r2SCAN gives HgP (mercury phosphide) in C2/m, No. 12 a calculated density of 7.75 g/cm3, an E_compound − E_competing phases of 83 meV/atom and a cohesive energy of 1.85 eV atom⁻¹.
r2SCAN+rVV10 gives La₃SbN₂ in Pmmn, No. 59 a calculated density of 6.47 g/cm3, an E_compound − E_competing phases of 18 meV/atom and a cohesive energy of 5.76 eV atom⁻¹.
r2SCAN predicts that CaZnGe (calcium zinc germanide) in P-6m2, No. 187 has a calculated density of 4.53 g/cm3, an E_compound − E_competing phases of 19 meV/atom, a cohesive energy of 3.09 eV atom⁻¹ and a total density of states (TDOS) at EF of 0.26 per eV per atom.
r2SCAN+rVV10 predicts that intermetallic Ti₃TlBi₅ in P6/mmm, No. 191 has a calculated density of 9.10 g/cm3, an E_compound − E_competing phases of 32 meV/atom, a cohesive energy of 3.49 eV atom⁻¹ and a total density of states (TDOS) at EF of 0.59 per eV per atom.
r2SCAN predicts that thortveitite-type cadmium diarsenate in C2/m, No. 12 has a calculated density of 5.34 g/cm3, an E_compound − E_competing phases of 7 meV/atom and a cohesive energy of 3.94 eV atom⁻¹.
r2SCAN+rVV10 predicts that ScI₂Br in C2/m, No. 12 has a calculated density of 4.34 g/cm3, an E_compound − E_competing phases of 11 meV/atom and a cohesive energy of 3.75 eV atom⁻¹.
r2SCAN predicts that Ti₂Rh₆B (titanium rhodium boride) in Fm-3m, No. 225 has a calculated density of 10.00 g/cm3, an E_compound − E_competing phases of -62 meV/atom, a cohesive energy of 6.09 eV atom⁻¹ and a total density of states (TDOS) at EF of 0.56 per eV per atom.
rev-vdW-DF2 gives GeTe2 in I-42d a calculated density of 5.52 g/cm3, an E_compound − E_competing phases of 99 meV/atom and a total density of states (TDOS) at EF of 0.11 per eV per atom.